CsCl-type SrTe, at 3 GPa
functional: TPSS
CBM effective mass: 0.36 m_e